Crystal; Symmetry; System; Theory; Remark; Result
AuAl; P2₁/m; carbon in an interstitial position complexed with a vacancy on the aluminum sublattice, aluminum vacancy on the 2e site, nearest neighbour Au at 2.59 Å, β = 92°; RPBE; "not checked against measurements; a lower pair with a displaced host atom isn't counted; may depend on the cell's size; only metastable, as the same atoms are lower as a pair"; "E_f − E_f,min for C sites, Au-rich limit bounded by zero native defect formation energy 0.76 eV; E_f − E_f,min for C sites, Al-rich limit bounded by zero native defect formation energy 2.49 eV; defect formation energy relative to the lowest-energy C site, with chemical potentials halfway between their extremes 1.63 eV"
Al₈Mo₃; C2/m; carbon in an interstitial position complexed with a vacancy on the molybdenum sublattice, vacancy on the 4i Mo site, in a hole beside the vacant site, cell with β = 101°; r2SCAN; not checked against measurements; "E_f − E_f,min for C sites, Al-rich limit bounded by zero native defect formation energy 0.27 eV; E_f − E_f,min for C sites, Mo-rich limit bounded by zero native defect formation energy 3.04 eV; defect formation energy relative to the lowest-energy C site, with chemical potentials halfway between their extremes 1.66 eV"